Calculated properties

Crystal & Symmetry & Case & Functional & Remark & Overall ΔE per removed atom [eV] \\
\hline
InF3(01-12) surface & - & reaction In* + 3 F* + 3 SiI4(g) → In vacancy + InI3(g) + 3 SiFI3(g) at a top In atom (originally bonded to 6 F), A = 1.17 nm² per surface cell & rev-vdW-DF2//r2SCAN+rVV10 & r2SCAN+rVV10 missed its lab check on which materials etch & 0.03 \\
fluorinated α-Al2O3 (0001) surface with an F coverage of 15.3 nm⁻² & - & reaction Al* + 3 F* + 2 H(Me2amd)(g) → Al vacancy + AlF(Me2amd)2(g) + 2 HF(g) (Me2amd = N,N'-dimethylacetamidinate) at a top Al atom (originally bonded to 3 O and 3 F), A = 1.37 nm² per surface cell & HSE06-D3(BJ)//r2SCAN+rVV10 & r2SCAN+rVV10 missed its lab check on which materials etch & 4.67 \\
GaF3(01-12) + 1 GaF3 unit & - & reaction Ga* + 3 F* + 2 Hhfac(g) → GaF(hfac)2(g) + 2 HF(g) at the added Ga atom (originally bonded to 6 F), A = 2.01 nm² per surface cell & r2SCAN+rVV10 & this method missed its lab check on which materials etch & 1.92 \\
HfF4(100) + 1 HfF4 unit & - & reaction Hf* + 4 F* + 2 CH4(g) → HfF2(CH3)2(g) + 2 HF(g) at the added Hf atom (originally bonded to 6 F), A = 1.52 nm² per surface cell & ωB97M-V//r2SCAN+rVV10 & r2SCAN+rVV10 missed its lab check on which materials etch & 6.72 \\
six-coordinated surface site of ScF3(100) & - & reaction Sc* + 3 F* + HCl(g) → Sc vacancy + ScF2Cl(g) + HF(g) at a top Sc atom (originally bonded to 6 F), A = 1.62 nm² per surface cell & ωB97M-V//r2SCAN+rVV10 & r2SCAN+rVV10 missed its lab check on which materials etch; includes a rearrangement of the surface; the vacancy's form may be peculiar to r2SCAN+rVV10 & 4.69 \\
CaF2(111) & - & reaction Ca* + 2 F* + 2 Al(CH3)3(g) → Ca vacancy + Ca(CH3)2(g) + 2 AlF(CH3)2(g) at a top Ca atom (originally bonded to 7 F), 1.52 nm² cell & RPBE//r2SCAN+rVV10 & r2SCAN+rVV10 missed its lab check on which materials etch & 6.01 \\
HfF4 in the amorphous phase & - & reaction Hf* + 4 F* + 2 HCl(g) → Hf vacancy + HfF2Cl2(g) + 2 HF(g) at a top Hf atom (originally bonded to 6 F), A = 1.39 nm² per surface cell & r2SCAN+rVV10 & this method missed its lab check on which materials etch; one site of one small amorphous model & 3.36 \\
fluorinated β-Ga2O3(010) with 11.6 F/nm² & - & reaction Ga* + 3 F* + 3 Hhfac(g) → Ga vacancy + Ga(hfac)3(g) + 3 HF(g) at a top Ga atom (originally bonded to 3 F and 2 O), A = 1.37 nm² per surface cell & r2SCAN+rVV10 & this method missed its lab check on which materials etch; the surface is metastable, as it has a lower form & 3.37 \\
α-AlF3 (11-20) & - & reaction Al* + 3 F* + Sn(acac)2(g) → Al vacancy + AlF2(acac)(g) + SnF(acac)(g) at a top Al atom (originally bonded to 5 F), A = 1.39 nm² per surface cell & r2SCAN+rVV10 & this method missed its lab check on which materials etch & 2.86 \\
β-ZrF4(100) & - & reaction Zr* + 4 F* + HI(g) → Zr vacancy + ZrF3I(g) + HF(g) at a top Zr atom (originally bonded to 6 F), 1.54 nm² cell & HSE06-D3(BJ)//r2SCAN+rVV10 & r2SCAN+rVV10 missed its lab check on which materials etch & 3.33 \\
AgCl(100) surface & - & reaction Ag* + Cl* + NH3(g) → Ag vacancy + AgCl(NH3)(g) at a top Ag atom (originally bonded to 4 Cl), A = 1.81 nm² per surface cell & HSE06-D3(BJ)//r2SCAN+rVV10 & not checked against measurements; the whole slab distorted, so it may not be the real surface & 1.55 \\
wurtzite-type ZnO(10-10), clean surface & - & reaction Zn* + 2 HCl(g) + CO(g) → Zn vacancy holding 2 H + ZnCl2(CO)(g) at a top Zn atom (originally bonded to 3 O), A = 1.34 nm² per surface cell & r2SCAN+rVV10 & not checked against measurements & -1.34 \\
bulk crystalline NiO & Fm-3m & etch reaction NiO(s) + 2 Hacnac(g) → Ni(acnac)2(g) + H2O(g) (acnac = 4-iminopent-2-en-2-olate) & RPBE//r2SCAN+rVV10 & only r2SCAN+rVV10 has a lab check's verdict & -0.96 \\
anatase TiO2(101) fluorinated to 10.3 F per nm² & - & reaction Ti* + 4 F* + Sn(acac)2(g) → Ti vacancy + TiF3(acac)(g) + SnF(acac)(g) at a top Ti atom (originally bonded to 4 O and 2 F), A = 1.16 nm² per surface cell & ωB97M-V//r2SCAN+rVV10 & r2SCAN+rVV10 missed its lab check on which materials etch & 3.38 \\
bulk crystalline BaF2 & Fm-3m & etch reaction BaF2(s) + 2 Hacac(g) → Ba(acac)2(g) + 2 HF(g) & RPBE//r2SCAN+rVV10 & only r2SCAN+rVV10 has a lab check's verdict & 2.58 \\
LaF3(0001) surface & - & reaction La* + 3 F* + 3 Ga(NMe2)3(g) → La vacancy + La(NMe2)3(g) + 3 GaF(NMe2)2(g) at a top La atom (originally bonded to 9 F), A = 1.33 nm² per surface cell & rev-vdW-DF2//r2SCAN+rVV10 & r2SCAN+rVV10 missed its lab check on which materials etch & 7.70 \\